r2SCAN+rVV10 run on V2O5 (space group C2/m, No. 12) finished: bulk modulus = 78 GPa; vs lab value: V2O5 (Pmmn): bulk modulus 50 GPa
r2SCAN run on In2SiTe (space group I-42d, No. 122) finished: bulk modulus = 46 GPa